Computed values

Compound  Space group  System  Method  Remark  Result
MgPd<sub>3</sub>O<sub>6</sub>  Cmmm, No. 65  Au incorporated on the Pd sublattice (AuPd) (6-fold site), sublattice concentration 1/12  DFT (PBEsol)  doubtful  net μ<sub>spin</sub> per cell 0.332 Bohr magnetons; maximum site-projected spin moment 0.086 Bohr magnetons
Au<sub>3</sub>Cu<sub>8</sub>  C2/m, No. 12  -  HSE06 hybrid DFT  -  electronic DOS in a window of about ±0.4 eV centered on the Fermi energy 0.231 states/eV per atom